Simulation summary

crystal & symmetry & system & method & remark & result & measured \\
\hline
LiMnAu2 & Fm-3m & spins tetrahedral & GGA-PBEsol & - & largest local magnetic moment (spin contribution) 3.837 μB; N(E) within ~0.4 eV of E$_{F}$ 0.473 states/eV per atom & - \\
U$_{4}$Te$_{3}$O$_{4}$ & I4/mmm & - & r²SCAN & - & largest local magnetic moment (spin contribution) 2.511 μB & - \\
CoSi$_{4}$O$_{10}$ & P4/ncc & - & rVV10 & - & largest local magnetic moment (spin contribution) 1.912 μB & - \\
MnIr$_{2}$Ge & Fm$\bar{3}$m & - & vdW-DF2 & - & largest local magnetic moment (spin contribution) 3.635 μB & - \\
BaMn2F6 & P-31m & on the lattice of SrMn2F6 & HSE & - & largest local magnetic moment (spin contribution) 4.631 μB & - \\
spinel magnesium chromite & - & - & DSH & not the ground state & largest local magnetic moment (spin contribution) 2.960 μB & ordered moment = 2.63 μB (for Cr, 4.2 K) \\
BaCr$_{2}$O$_{5}$ & Pmmn & - & AK13 & - & largest local magnetic moment (spin contribution) 2.000 μB & - \\
nickel(III) phosphate & I4$_{1}$/a & under an applied pressure of 6 GPa & HSE & - & largest local magnetic moment (spin contribution) 2.137 μB & - \\
Mg$_{7}$MnO$_{8}$ & P4/mmm & - & r²SCAN & - & largest local magnetic moment (spin contribution) 4.500 μB; median optical transition energy E$_{med}$ 11.92 eV & - \\
Li$_{3}$CeSb$_{2}$ & P$\bar{3}$m1 & [11$\bar{2}$0]–[1$\bar{1}$00] shear strain: +3.6% & MGGAC & - & largest local magnetic moment (spin contribution) 1.062 μB; median optical transition energy E$_{med}$ 3.271 eV & - \\
MnC18N5H16O4 & P-1 & +1.5% uniaxial strain along [001] & RS-DDH & - & largest local magnetic moment (spin contribution) 3.445 μB & - \\
FeZn6 & Fm-3m & - & LDA & doubtful & largest local magnetic moment (spin contribution) 0.903 μB & - \\
Ba$_{2}$IrCuO$_{6}$ & I4/m & under biaxial strain of +3% in the (100) plane & HSE03 & doubtful & largest local magnetic moment (spin contribution) 1.644 μB & - \\
Ba3Fe3Si2TaO14 & P321 & spins 120° order & SOGGA & - & largest local magnetic moment (spin contribution) 3.866 μB; total energy with respect to the ferromagnetically initialised state -63.91 meV per Fe atom & - \\
BaVAs2O8 & C2/m & -0.5% biaxial strain in the (001) plane & r²SCAN & - & largest local magnetic moment (spin contribution) 0.991 μB; total energy per atom referenced to zero strain 0.531 meV atom⁻¹; half-trace of the in-plane stress tensor (compression negative) -0.807 GPa & - \\
Mn$_{2}$STe & I$\bar{4}$2d & - & TASK & not the ground state & largest local magnetic moment (spin contribution) 4.572 μB & - \\